| formula | symmetry | case | functional | a-axis lattice constant [Å] | cell length b [Å] | unit-cell edge length c [Å] | density ρ [g/cc] | average nearest-neighbor distance [Å] | shortest Zr nearest-neighbour distance [Å] |
|---|---|---|---|---|---|---|---|---|---|
| ordered Zr0.25Ti1.75N | #8 | (001) biaxial strain, ε = -2% | DFT-PBEsol | 9.743 | 5.963 | 5.074 | 5.437 | 2.049 | 2.162 |